According to rev-vdW-DF2, the surface reaction CH₂CH* + O* ⟶ CH₂C* + OH* on the Ru(101̄1) slab has a length of the breaking C-H bond in the transition state of 1.29 Å, a r(H···O) of the newly forming bond in the transition structure of 1.44 Å, a magnitude of the imaginary vibrational wavenumber at the saddle point, slab kept rigid of 1059 cm⁻¹, a net adsorbate charge at the transition state from Bader analysis of -1.13 e and a zero-point energy correction to the forward activation energy of -0.16 eV.
At the rev-vdW-DF2 level, the Mo(110) surface reaction Mo(acac)3* → Mo(CH₃C(O)CC(CH₃)O)(acac)2* + H* (acac: acetylacetonate) shows a length of the breaking C-H bond in the transition state of 1.50 Å, a magnitude of the imaginary vibrational wavenumber at the saddle point, slab kept rigid of 1002 cm⁻¹, a net adsorbate charge at the transition state from Bader analysis of -2.86 e and a zero-point energy correction to the forward activation energy of -0.12 eV.
According to rev-vdW-DF2, the formation of CH₃CHCH₂* and H* from CH₃CH₂CH₂* on the Mo/N-terminated β-Mo₂N(001) slab has a length of the breaking C-H bond in the transition state of 1.57 Å, a magnitude of the imaginary vibrational wavenumber at the saddle point, slab kept rigid of 886 cm⁻¹, a net adsorbate charge at the transition state from Bader analysis of -0.56 e and a zero-point energy correction to the forward activation energy of -0.14 eV.
At the rev-vdW-DF2 level, the surface reaction CH₂CC* + O* ⟶ CHCC* + OH* on the Rh(211) slab shows a length of the breaking C-H bond in the transition state of 1.39 Å, a r(H···O) of the newly forming bond in the transition structure of 1.24 Å, a magnitude of the imaginary vibrational wavenumber at the saddle point, slab kept rigid of 1475 cm⁻¹, a net adsorbate charge at the transition state from Bader analysis of -1.15 e and a zero-point energy correction to the forward activation energy of -0.18 eV.
At the rev-vdW-DF2 level, Ir(acac)2* → Ir(CH₃C(O)CC(CH₃)O)(acac)* + H* on Ir(111) (acac: acetylacetonate) shows a length of the breaking C-H bond in the transition state of 1.50 Å, a magnitude of the imaginary vibrational wavenumber at the saddle point, slab kept rigid of 874 cm⁻¹, a net adsorbate charge at the transition state from Bader analysis of -0.31 e and a zero-point energy correction to the forward activation energy of -0.24 eV.
At the rev-vdW-DF2 level, the reaction Ti(C2H5)CpCl2* → Ti(C2H4)CpCl2* + H* on Al-terminated Al3Ti(110) (remark: the barrier may be too low, as DFT didn't follow the whole path; the barrier may be far too high, as the path may not begin at the reactant's lowest pose) shows a length of the breaking C-H bond in the transition state of 1.78 Å, a magnitude of the imaginary vibrational wavenumber at the saddle point, slab kept rigid of 684 cm⁻¹, a net adsorbate charge at the transition state from Bader analysis of -1.04 e and a zero-point energy correction to the forward activation energy of -0.07 eV.
At the rev-vdW-DF2 level, the reaction cyclo[C(CH2)CCHCHCH]* + O* → cyclo[C(CH)CCHCHCH]* + OH* on Pt(111) shows a length of the breaking C-H bond in the transition state of 1.35 Å, a r(H···O) of the newly forming bond in the transition structure of 1.28 Å, a magnitude of the imaginary vibrational wavenumber at the saddle point, slab kept rigid of 1410 cm⁻¹, a net adsorbate charge at the transition state from Bader analysis of -0.62 e and a zero-point energy correction to the forward activation energy of -0.15 eV.
According to rev-vdW-DF2, the reaction CH2CHCH* → CHCHCH* + H* on Al/Co-terminated CoAl(110) has a length of the breaking C-H bond in the transition state of 1.64 Å, a magnitude of the imaginary vibrational wavenumber at the saddle point, slab kept rigid of 740 cm⁻¹, a net adsorbate charge at the transition state from Bader analysis of -1.55 e and a zero-point energy correction to the forward activation energy of -0.13 eV.
At the rev-vdW-DF2 level, CCHCHCHC* → CCHCHCC* + H* on Cu(111) (remark: a much lower path may exist) shows a length of the breaking C-H bond in the transition state of 1.47 Å, a magnitude of the imaginary vibrational wavenumber at the saddle point, slab kept rigid of 964 cm⁻¹, a net adsorbate charge at the transition state from Bader analysis of -1.12 e and a zero-point energy correction to the forward activation energy of -0.22 eV.
At the rev-vdW-DF2 level, CHCHO* → CHCO* + H* on W(110) shows a length of the breaking C-H bond in the transition state of 1.37 Å, a magnitude of the imaginary vibrational wavenumber at the saddle point, slab kept rigid of 486 cm⁻¹, a net adsorbate charge at the transition state from Bader analysis of -1.50 e and a zero-point energy correction to the forward activation energy of -0.12 eV.
At the rev-vdW-DF2 level, the reaction CH2NH* → CHNH* + H* on Al/Rh-terminated RhAl(110) shows a length of the breaking C-H bond in the transition state of 1.56 Å, a magnitude of the imaginary vibrational wavenumber at the saddle point, slab kept rigid of 734 cm⁻¹, a net adsorbate charge at the transition state from Bader analysis of -0.69 e and a zero-point energy correction to the forward activation energy of -0.13 eV.
At the rev-vdW-DF2 level, the reaction Cu(dmap)2* → Cu(CH3N(CH3)CH2CH(CH2)O)(dmap)* + H* on Al-terminated θ-CuAl2(001) precovered with 5.5 CH3 per nm² (1.83 nm² cell, dmap: 1-dimethylamino-2-propoxide) (remark: the surface itself rearranges; the layer rearranges into a higher form than its reference, and a lower one may exist) shows a length of the breaking C-H bond in the transition state of 1.68 Å, a magnitude of the imaginary vibrational wavenumber at the saddle point, slab kept rigid of 1095 cm⁻¹, a net adsorbate charge at the transition state from Bader analysis of -2.73 e and a zero-point energy correction to the forward activation energy of -0.20 eV.
At the rev-vdW-DF2 level, the reaction Ni(Me-amd)* → Ni(CH3NC(CH3)NCH2)* + H* on Ni-terminated δ-Ni2Si(100) (axes b < a < c) (Me-amd: N,N'-dimethylacetamidinate) (remark: the barrier may be too low, as DFT didn't follow the whole path) shows a length of the breaking C-H bond in the transition state of 1.53 Å, a magnitude of the imaginary vibrational wavenumber at the saddle point, slab kept rigid of 927 cm⁻¹, a net adsorbate charge at the transition state from Bader analysis of -0.33 e and a zero-point energy correction to the forward activation energy of -0.16 eV.
At the rev-vdW-DF2 level, the reaction CH3CC* → CH2CC* + H* on N-terminated ε-TaN(10-11) shows a length of the breaking C-H bond in the transition state of 1.56 Å, a magnitude of the imaginary vibrational wavenumber at the saddle point, slab kept rigid of 1007 cm⁻¹, a net adsorbate charge at the transition state from Bader analysis of -1.57 e and a zero-point energy correction to the forward activation energy of -0.14 eV.
At the rev-vdW-DF2 level, the reaction cyclo[CH(CH2CH3)CH2CH2CH2CH2]* → cyclo[C(CH2CH3)CH2CH2CH2CH2]* + H* on Al-terminated RuAl(100) shows a length of the breaking C-H bond in the transition state of 1.58 Å, a magnitude of the imaginary vibrational wavenumber at the saddle point, slab kept rigid of 1269 cm⁻¹, a net adsorbate charge at the transition state from Bader analysis of -0.74 e and a zero-point energy correction to the forward activation energy of -0.17 eV.
According to rev-vdW-DF2, scission of chemisorbed C₂H₅ into adsorbed CH₃CH and adsorbed H on CsCl-type RuSi(110) with Ru/Si termination has a length of the breaking C-H bond in the transition state of 1.62 Å, a magnitude of the imaginary vibrational wavenumber at the saddle point, slab kept rigid of 763 cm⁻¹, a net adsorbate charge at the transition state from Bader analysis of -0.80 e and a zero-point energy correction to the forward activation energy of -0.16 eV.